Simulation summary

Q: What does PET-MAD-S 1.6 (machine-learned potential) give for the cesium rubidium potassium phosphide Cs3RbK2P2 (P3m1)?
A: The elastic constant C44 is 6.66 GPa, the Poisson's ratio (Hill average) is 0.293, the longitudinal speed of sound in a polycrystal is 2.695 km/s, the transverse speed of sound in a polycrystal is 1.458 km/s and the elastic Debye temperature is 140.3 K.

Task: estimate the MACE-MPA-0 (machine-learned potential) result for the Re-Ir-Zn compound Re2Ir3Zn (P4/mmm).
Answer: elastic constant C44 151.8 GPa, Poisson's ratio (Hill average) 0.265, longitudinal speed of sound in a polycrystal 5.018 km/s, transverse speed of sound in a polycrystal 2.838 km/s and elastic Debye temperature 385.3 K

Task: estimate the GGA-PBEsol result for Zn3Hg2STe4 (R3m).
Answer: elastic constant C44 16.69 GPa, Poisson's ratio (Hill average) 0.338, longitudinal speed of sound in a polycrystal 3.279 km/s, transverse speed of sound in a polycrystal 1.623 km/s and elastic Debye temperature 177.2 K

Q: What does PET-OMat-S (machine-learned potential) give for the yttrium iron carbide YFe2C2 (I4/mmm) (at the lattice parameters of LaFe2C2)?
A: The elastic constant C44 is 17.27 GPa, the Poisson's ratio (Hill average) is 0.285, the longitudinal speed of sound in a polycrystal is 5.115 km/s, the transverse speed of sound in a polycrystal is 2.804 km/s and the elastic Debye temperature is 402.2 K.

Q: What does PET-MAD-S 1.6 (machine-learned potential) give for the calcium tin telluride CaSnTe2 (P4/mmm)?
A: The elastic constant C44 is 15.44 GPa, the Poisson's ratio (Hill average) is 0.253, the longitudinal speed of sound in a polycrystal is 3.740 km/s, the transverse speed of sound in a polycrystal is 2.151 km/s and the elastic Debye temperature is 223.2 K.

Q: What does SevenNet-l3i5+D3(BJ) (machine-learned potential) give for the barium aluminum zirconium oxide BaAl2ZrO6 (R-3)?
A: The elastic constant C44 is 24.72 GPa, the Poisson's ratio (Hill average) is 0.300, the longitudinal speed of sound in a polycrystal is 6.303 km/s, the transverse speed of sound in a polycrystal is 3.369 km/s and the elastic Debye temperature is 457.6 K.

Task: estimate the PET-OMat-S (machine-learned potential) result for the Mn-Pt-Pd compound MnPtPd2 (P4/mmm).
Answer: elastic constant C44 86.29 GPa, Poisson's ratio (Hill average) 0.334, longitudinal speed of sound in a polycrystal 4.237 km/s, transverse speed of sound in a polycrystal 2.117 km/s and elastic Debye temperature 286.4 K

Q: What does MACE-MPA-0 (machine-learned potential) give for the Zr-Al-Ni compound ZrAlNi6 (P4/mmm) (at the lattice parameters of ZrCoNi6)?
A: The elastic constant C44 is 116.4 GPa, the Poisson's ratio (Hill average) is 0.312, the longitudinal speed of sound in a polycrystal is 6.029 km/s, the transverse speed of sound in a polycrystal is 3.149 km/s and the elastic Debye temperature is 456.2 K.

Task: estimate the PET-OMat-S (machine-learned potential) result for Hf5Al3 (I4/mcm).
Answer: elastic constant C44 19.32 GPa, Poisson's ratio (Hill average) 0.338, longitudinal speed of sound in a polycrystal 4.082 km/s, transverse speed of sound in a polycrystal 2.019 km/s and elastic Debye temperature 248.4 K

Task: estimate the r²SCAN result for K3TaSeTe3 (R3m).
Answer: elastic constant C44 5.70 GPa

Q: What does PET-OMat-S (machine-learned potential) give for the iron cobalt antimonide FeCo6Sb (P4/mmm)?
A: The elastic constant C44 is 101.7 GPa, the Poisson's ratio (Hill average) is 0.246, the longitudinal speed of sound in a polycrystal is 4.782 km/s, the transverse speed of sound in a polycrystal is 2.776 km/s and the elastic Debye temperature is 402.1 K.

Task: estimate the Stillinger-Weber (force field) result for CdS (cadmium sulfide) (R3m).
Answer: elastic constant C44 39.02 GPa, Poisson's ratio (Hill average) 0.222, longitudinal speed of sound in a polycrystal 4.915 km/s, transverse speed of sound in a polycrystal 2.938 km/s and elastic Debye temperature 331.8 K
In the lab, CdS (P63mc) shows a transverse speed of sound of 1.8 km/s (300 K) and a Debye temperature of 219 K. In the lab, CdS (hexagonal, P63mc) shows a Poisson's ratio of 0.38 (293 K, polycrystal average from single-crystal data). In the lab, CdS (wurtzite, P63mc) shows a longitudinal speed of sound of 4.24 km/s.

Q: What does PET-OMat-S (machine-learned potential) give for CoNi4Ru2Al4 (P3m1)?
A: The elastic constant C44 is 37.08 GPa, the Poisson's ratio (Hill average) is 0.366, the longitudinal speed of sound in a polycrystal is 5.709 km/s, the transverse speed of sound in a polycrystal is 2.624 km/s and the elastic Debye temperature is 374.7 K.

Task: estimate the PET-OMAD-S (machine-learned potential) result for wurtzite MgS (P63mc) (started as wurtzite).
Answer: elastic constant C44 16.11 GPa, energy relative to the P63mc structure -6.07 meV/atom, Poisson's ratio (Hill average) 0.373, longitudinal speed of sound in a polycrystal 6.058 km/s, transverse speed of sound in a polycrystal 2.724 km/s and elastic Debye temperature 323.9 K

Task: estimate the PET-MAD-S 1.6 (machine-learned potential) result for NiTl2F6 (P-3m1).
Answer: elastic constant C44 8.66 GPa, Poisson's ratio (Hill average) 0.338, longitudinal speed of sound in a polycrystal 2.433 km/s, transverse speed of sound in a polycrystal 1.203 km/s and elastic Debye temperature 163.4 K

Q: What does SevenNet-0 (machine-learned potential) give for the Mg-Ta-Os compound MgTaOs2 (P4/mmm) (remark: doubtful: it relaxed to a cell whose proportions differ from the given one's by over 8%)?
A: The elastic constant C44 is 61.87 GPa, the Poisson's ratio (Hill average) is 0.368, the longitudinal speed of sound in a polycrystal is 4.071 km/s, the transverse speed of sound in a polycrystal is 1.860 km/s and the elastic Debye temperature is 245.0 K.

Task: estimate the SevenNet-0 (machine-learned potential) result for the Ta-Mn-Co compound Ta2Mn3Co (R-3m).
Answer: elastic constant C44 27.58 GPa, Poisson's ratio (Hill average) 0.409, longitudinal speed of sound in a polycrystal 4.393 km/s, transverse speed of sound in a polycrystal 1.725 km/s and elastic Debye temperature 247.1 K

Task: estimate the MACE-MPA-0+D3(BJ) (machine-learned potential) result for TeSbCl (P3m1).
Answer: elastic constant C44 7.37 GPa and Poisson's ratio (Hill average) 0.307

Task: estimate the SevenNet-l3i5+D3(BJ) (machine-learned potential) result for Ga4TeSe2S (P3m1).
Answer: elastic constant C44 5.34 GPa and Poisson's ratio (Hill average) 0.331

Task: estimate the PET-OMat-S (machine-learned potential) result for the W-Co-Pt-Ni compound W2CoPtNi2 (P4mm).
Answer: elastic constant C44 135.2 GPa, Poisson's ratio (Hill average) 0.330, longitudinal speed of sound in a polycrystal 4.802 km/s, transverse speed of sound in a polycrystal 2.422 km/s and elastic Debye temperature 341.1 K

Task: estimate the SevenNet-0 (machine-learned potential) result for Tl2Li2SeTe (P4mm).
Answer: elastic constant C44 1.86 GPa and Poisson's ratio (Hill average) 0.415

Task: estimate the PET-OMat-S (machine-learned potential) result for the Ta-W-Ti compound Ta2W3Ti2 (R-3m) (at the lattice parameters of Ta2W3Mo2).
Answer: elastic constant C44 34.30 GPa, Poisson's ratio (Hill average) 0.419, longitudinal speed of sound in a polycrystal 4.131 km/s, transverse speed of sound in a polycrystal 1.543 km/s and elastic Debye temperature 204.7 K

Task: estimate the MACE-MPA-0 (machine-learned potential) result for the Ta-Co-Al compound Ta3Co4Al (P4/mmm).
Answer: elastic constant C44 78.52 GPa, Poisson's ratio (Hill average) 0.355, longitudinal speed of sound in a polycrystal 5.087 km/s, transverse speed of sound in a polycrystal 2.414 km/s and elastic Debye temperature 338.7 K

Q: What does MACE-MPA-0 (machine-learned potential) give for K6OSe2 (P-3m1)?
A: The elastic constant C44 is 13.11 GPa, the Poisson's ratio (Hill average) is 0.237, the longitudinal speed of sound in a polycrystal is 3.696 km/s, the transverse speed of sound in a polycrystal is 2.169 km/s and the elastic Debye temperature is 231.8 K.